DFT results

According to rev-vdW-DF2, the reaction NH* → H* + N* on Rh(111) has a N-H distance in the transition state (breaking bond) of 1.46 Å, a magnitude of the transition state's imaginary frequency (rigid slab) of 1135 cm-1, a net Bader charge on the adsorbate in the transition state of -0.55 e and a zero-point correction to the forward barrier of -0.16 eV.